r2SCAN+rVV10 run on KAuBr2 (R-3m) finished: electron eff. mass (ab plane) = 0.88 m_0, electron effective mass me* along the c direction = 0.32 m_0
r²SCAN run on AgSiF5 (C2/c) finished: silver 4d occupation number per atom = 10, mean energy of the filled silver 4d states measured from the valence band edge = -0.50 eV, silicon 3p occupation number per atom = 0.6, mean energy of the filled silicon 3p states measured from the valence band edge = -6.88 eV, fluorine 2p occupation number per atom = 5.6, mean energy of the filled fluorine 2p states measured from the valence band edge = -4.52 eV
r²SCAN run on Y2ScHfAs4 (No. 10) finished: bulk modulus = 97 GPa
r²SCAN run on Ca7Si3N2 (P2/m) finished: CIELAB lightness L* = 65, a* value = -4, CIELAB b* = 0.00, C* (CIELAB color) = 4